| compound | space group | case | functional | remark | highest optical phonon frequency at Γ [cm⁻¹] |
|---|---|---|---|---|---|
| Al₃ZnIn₂ | P4/mmm | - | HSE06 | without LO-TO splitting | 209 |
| MgCd2Bi2 | P-3m1 | - | PBEsol | without LO-TO splitting | 154 |
| ZrPtIn | F-43m | - | PBEsol | without LO-TO splitting | 176 |
| Ca₂Mg₃Pd₂ | C2/m | (001) plane strained biaxially by -1% | PET-OMat-S (machine-learned potential) | without LO-TO splitting | 262 |
| NiCoO2 | R-3m | - | MACE-MPA-0 (machine-learned potential) | without LO-TO splitting | 590 |
| Mg₃Pt₆CoNi₂ | C2/m | - | MACE-MPA-0 (machine-learned potential) | without LO-TO splitting | 335 |
| ScTaO₄ (scandium tantalate) | I4₁md | - | PBEsol | without LO-TO splitting | 832 |
| LiSrZnF₆ | P312 | (0001) plane strained biaxially by -0.75% | r2SCAN | without LO-TO splitting | 467 |
| RbYSTe | R3m | on the lattice of CsYSTe | r2SCAN | without LO-TO splitting | 230 |
| TiW₅Al₂C₄ | P3m1 | - | PBEsol | without LO-TO splitting | 692 |
| Mn3Co | P63/mmc | - | PBEsol | without LO-TO splitting | 314 |
| Y₂Fe₂CSi₂ | C2/m | external pressure of 6 GPa | PET-OMat-S (machine-learned potential) | without LO-TO splitting | 885 |
| CrAs₂ (chromium diarsenide) | P-6m2 | - | PBEsol | without LO-TO splitting | 351 |
| CaAl₂S₄ (calcium thioaluminate) | R-3m | +4.5% [1-100]/[0001] shear strain | HSE06+D3 | without LO-TO splitting | 602 |
| TiTa2Nb3N6 | P3m1 | - | PET-OMat-S (machine-learned potential) | without LO-TO splitting | 642 |
| TaVMoP3 | Cm | - | PET-MAD-S 1.6 (machine-learned potential) | without LO-TO splitting | 408 |